Computed values

Task: estimate the rev-vdW-DF2 result for I abstraction from ZrI4* by adsorbed Al(N(CH3)2)3, giving Al(N(CH3)2)3I* and ZrI3*, on D023-structured ZrAl3(110) with Al termination (remark: a lower path, on which other bonds change too, may exist).
Answer: Zr-I distance in the transition state (breaking bond) 4.65 Å, Al-I distance in the transition state (forming bond) 3.10 Å, magnitude of the transition state's imaginary frequency (rigid slab) 56 cm-1, net Bader charge on the adsorbate in the transition state -1.71 e and zero-point correction to the forward barrier 0.01 eV